zirconium copper antimonide (Zr₂CuSb₃) [P-4m2, No. 115] by r²SCAN => imaginary part of the interband dielectric function averaged over 800–2500 nm 24.9, mean absorption cross section per unit volume of a small sphere in water at wavelengths from 700 to 1350 nm 5.6 μm² per μm³, mean absorption cross section per unit volume of a small sphere in water at wavelengths from 400 to 700 nm 12.6 μm² per μm³